DFT results

crystal & space group & case & method & remark & zinc-67 nuclear quadrupole coupling constant (NQCC) [MHz] & atomic spin population (Voronoi partitioning) [electrons] \\
\hline
wurtzite ZnO & P63mc & vacancy of O, charge +1, spin 1/2, about C3v symmetry, nucleus: Zn with 4 O at 1.96 to 2.00 Å, 3.17 Å from the atom with the most spin, mean of 6 alike & DD-PBE0 on HSE06 geometries & this charge is never the stable one & 4.37 & 0.002 \\
InGaZnO$_{4}$ (indium gallium zinc oxide) & P2/m & substitutional Tc impurity at the Ga site, Ga and Zn ordered in rows, charge +2, spin 1, about Cs symmetry, nucleus: Zn with 4 O at 1.93 to 2.05 Å, 3.29 Å from the atom with the most spin, mean of 2 alike & DD-PBE0 on HSE06 geometries & - & 12.8 & 0.004 \\